{"formula": "MnFeNi₆", "sg": "#123", "case": "-1.2% (110) biaxial strain", "xc": "PBE", "length of lattice vector a [Å]": 3.551, "cell length c [Å]": 7.026, "density ρ [g/cm³]": 8.680, "mean nearest-neighbour (NN) spacing [Å]": 2.480, "min. Ni–1NN distance [Å]": 2.478, "maximum distance from Ni to its first-shell neighbors [Å]": 2.536}
{"formula": "MoGa4", "sg": "Immm", "xc": "PBEsol", "remark": "doubtful", "length of lattice vector a [Å]": 3.883}
{"formula": "ScBiAl2O6", "sg": "I-42m", "xc": "LDA", "length of lattice vector a [Å]": 5.141, "cell length c [Å]": 7.397, "density ρ [g/cm³]": 6.862, "mean nearest-neighbour (NN) spacing [Å]": 1.951, "min. O–1NN distance [Å]": 1.849, "maximum distance from O to its first-shell neighbors [Å]": 1.888}
{"formula": "iron palladium", "sg": "#166", "xc": "PBEsol", "length of lattice vector a [Å]": 2.674, "cell length c [Å]": 12.86, "density ρ [g/cm³]": 10.15, "mean nearest-neighbour (NN) spacing [Å]": 2.641, "shortest distance between palladium and a neighbouring atom [Å]": 2.641}
{"formula": "PtNiSi", "sg": "#194", "case": "at 7.5 GPa", "xc": "PBEsol", "length of lattice vector a [Å]": 3.946, "cell length c [Å]": 5.356, "density ρ [g/cm³]": 12.96, "mean nearest-neighbour (NN) spacing [Å]": 2.400, "min. Ni–1NN distance [Å]": 2.279, "maximum distance from Ni to its first-shell neighbors [Å]": 2.279}
{"formula": "TaNb₅AsP₅", "sg": "#8", "xc": "PBEsol", "length of lattice vector a [Å]": 11.83, "b [Å]": 3.331, "cell length c [Å]": 10.04, "density ρ [g/cm³]": 7.667, "mean nearest-neighbour (NN) spacing [Å]": 2.523, "angle β between the conventional lattice vectors a and c [°]": 106.4}
{"formula": "HfZr₆CN₆", "sg": "#8", "case": "-1.5% (100) biaxial strain", "xc": "LDA", "length of lattice vector a [Å]": 10.26, "b [Å]": 4.465, "cell length c [Å]": 7.072, "density ρ [g/cm³]": 8.521, "mean nearest-neighbour (NN) spacing [Å]": 2.229, "min. Hf–1NN distance [Å]": 2.211}
{"formula": "Bi4Ti3O12", "sg": "C2/m", "case": "at 12 GPa", "xc": "PBE", "length of lattice vector a [Å]": 5.387, "b [Å]": 5.342, "cell length c [Å]": 16.08, "density ρ [g/cm³]": 8.514, "mean nearest-neighbour (NN) spacing [Å]": 1.991, "min. O–1NN distance [Å]": 1.756, "observed": "Bi4Ti3O12 (orthorhombic, Aea2) at ambient pressure: density 7.85 g/cm³"}
{"formula": "CdZn₃S₄", "sg": "#156", "xc": "PBE", "length of lattice vector a [Å]": 3.920, "cell length c [Å]": 12.96, "density ρ [g/cm³]": 4.206, "mean nearest-neighbour (NN) spacing [Å]": 2.378, "min. Cd–1NN distance [Å]": 2.502, "maximum distance from Cd to its first-shell neighbors [Å]": 2.550}
{"formula": "BST 50/50", "sg": "#8", "case": "uniaxial [010] strain of -1.5%", "xc": "PBEsol", "length of lattice vector a [Å]": 8.009, "b [Å]": 7.737, "cell length c [Å]": 3.953, "density ρ [g/cm³]": 5.649, "mean nearest-neighbour (NN) spacing [Å]": 2.050, "min. Ti–1NN distance [Å]": 1.858}
{"formula": "CdZnSeS", "sg": "#25", "case": "-2% (001) biaxial strain", "xc": "PBE", "length of lattice vector a [Å]": 3.994, "b [Å]": 4.041, "cell length c [Å]": 6.029, "density ρ [g/cm³]": 4.929, "mean nearest-neighbour (NN) spacing [Å]": 2.449, "min. Zn–1NN distance [Å]": 2.383}
{"formula": "Hf₃S₄Se₂", "case": "2D sheet, uniaxially strained in-plane by +1%, normal to a shortest lattice vector", "xc": "PBE", "length of lattice vector a [Å]": 3.680, "b [Å]": 19.31, "mean nearest-neighbour (NN) spacing [Å]": 2.577, "z_max − z_min of the atomic positions [Å]": 3.280, "min. Hf–1NN distance [Å]": 2.537, "maximum distance from Hf to its first-shell neighbors [Å]": 2.694}